Computed values

Task: estimate the r2SCAN+rVV10 result for a free-standing (100) film of 7 cation layers cut from body-centred tetragonal (P42/mnm) AlN (5.3 x 5.3 x 3.1 Å reference cell for hkl, uncovered surfaces) (remark: not checked against measurements).
Answer: tensile surface stress along the 3.10 Å in-plane lattice vector (compression negative) -2.66 N/m, surface stress in the in-plane direction orthogonal to the 3.10 Å edge of the surface cell (positive values tensile) -3.05 N/m and magnitude of the surface stress f_xy (x along the 3.10 Å cell edge) 0.00 N/m